Formula	Case	Theory	Remark	Result
amorphous In-Ga-Zn oxide (In:Ga:Zn = 3:2:1)	Zn atom (bonded to 4 O; to 5 O without the defect; 2.32 Å from the defect) at an O vacancy (charge 0; the missing O was bonded to 1 Ga and 3 Zn; nearest metals Zn at 1.6 Å, Ga at 1.7 Å, Zn at 2.3 Å, Zn at 2.5 Å and In at 3.2 Å)	LAK on r2SCAN geometries	such values missed their lab check; a learned potential made the glass	C_Q (e²qQ/h) of ⁶⁷Zn 32.4 MHz
amorphous gallium-zinc oxide (1:5 Ga:Zn)	Zn atom (bonded to 4 O; 3.72 Å from the defect) at an O vacancy (charge 0; the missing O was bonded to 1 Ga and 2 Zn; nearest metals Zn at 1.6 Å, Zn at 1.6 Å, Ga at 2.4 Å, Zn at 2.7 Å and Zn at 2.8 Å)	DFT-r2SCAN	such values missed their lab check; a learned potential made the glass	C_Q (e²qQ/h) of ⁶⁷Zn 26.9 MHz; EFG asymmetry parameter η 0.30
amorphous indium-zinc oxide (1:5 In:Zn)	Zn atom (bonded to 5 O; 3.59 Å from the defect) at an O vacancy holding one H (charge -1; as H on metal; the missing O was bonded to 1 In and 3 Zn; nearest metals Zn at 1.8 Å, Zn at 2.0 Å, Zn at 2.2 Å, In at 2.7 Å and Zn at 3.0 Å)	HSE06 on r2SCAN geometries	such values missed their lab check; a learned potential made the glass; it may ionize in a larger cell; metals trap two of the electrons, and in HSE06 such forms are almost never as stable as charge +1; includes a lasting rearrangement of the glass	C_Q (e²qQ/h) of ⁶⁷Zn -21.2 MHz
amorphous gallium-zinc oxide (1:1 Ga:Zn)	Zn atom (bonded to 4 O; 3.43 Å from the defect) at interstitial H (charge +1; as a hydroxyl; nearest metals Zn at 2.2 Å, Ga at 2.3 Å, Zn at 2.4 Å, Zn at 2.6 Å and Ga at 2.6 Å)	HSE06 on r2SCAN geometries	such values missed their lab check; a learned potential made the glass	C_Q (e²qQ/h) of ⁶⁷Zn -19.4 MHz